| Compound | Space group | Case | Functional | Remark | Result |
|---|---|---|---|---|---|
| RbScGeCl6 | P312, #149 | neutral Cl vacancy, pure-element reservoirs, 27-atom supercell | PET-OMat-S (machine-learned potential) | - | defect formation enthalpy ΔH_f 3.41 eV |
| Ta4MoCr | P4/mmm, #123 | (110) face, 8.9 Å thick | r²SCAN | - | surface energy 2.71 J m⁻² |
| ordered BeSe0.25Te0.75 | P-4m2, #115 | S-on-Te substitution (site 1 of 2), on 1 of 24 sublattice sites | r²SCAN | - | substitution energy -1.12 eV |
| MgV2O5 | Cmcm, #63 | W-on-vanadium substitution, on 1 of 12 sublattice sites | DD-r2SCANH | - | theoretical maximum gap around the Fermi energy 2.169 eV; theoretical electronic gap between occupied and empty levels 0.346 eV; total spin magnetic moment of the cell 13 Bohr magnetons; largest single-site spin moment (m_max) 1.111 Bohr magnetons |
| orthorhombic barium orthosilicate | - | Ca-on-Ba substitution (7-fold site), on 1 of 8 sublattice sites | DD-r2SCANH | - | theoretical maximum gap around the Fermi energy 7.973 eV; theoretical electronic gap between occupied and empty levels 7.973 eV |
| La3CoAl3Si2 | P-62m, #189 | (10-10) face, 18.4 Å thick | SCAN+rVV10 | - | N(E) within ~0.2 eV of E_F 0.467 states/eV per atom |
| Ta4Ru5Zn | P4/mmm, #123 | (110) face, 4.5 Å thick | HSE | doubtful: it includes the strain energy of another functional's geometry | surface energy 2.34 J m⁻² |
| YPtCuGa2 | P4/nmm, #129 | Pd-on-Pt substitution, on 1 of 6 sublattice sites | PET-OMAD-S (machine-learned potential) | doubtful: it relaxed to a cell whose proportions differ from the given one's by over 8% | substitution energy 0.38 eV |